Mg3Pd4Pt3P2 (space group No. 65) / DFT-r2SCAN / imaginary part of the dielectric constant due to interband transitions at 3 eV: 10 / imaginary part of the dielectric constant due to interband transitions at 5 eV: 4.9